Simulation summary

r²SCAN+U gives orthorhombic Sr₂YMn₂GaO₇ (Ima2) an average volume per atom of 14.0 Å³/atom.
r²SCAN+rVV10 gives half-Heusler CePtBi a second-order elastic constant C11 of 155 GPa, a second-order elastic constant C12 of 59.2 GPa and a second-order elastic constant C44 of 33.1 GPa.
r²SCAN+rVV10 shifted to the HSE06 gap gives triclinic C₁₀H₁₈N₈O₁₄U (P1̄) a refractive index n for 589 nm light polarised at 30° to the c axis of 1.58, an index of refraction at 34° to the b-axis for a wavelength of 589 nm of 1.71 and a refractive index at 589 nm in a direction 42° from the a axis of 1.77.
DFT (r2SCAN) gives orthorhombic LaNiIn₄ intermetallic (Cmcm) a volume-normalised absorption cross-section of a small spherical particle in water over 400–700 nm of 14 μm²/μm³ and a volume-normalised absorption cross-section of a small spherical particle in water over 700–1350 nm of 4.3 μm²/μm³.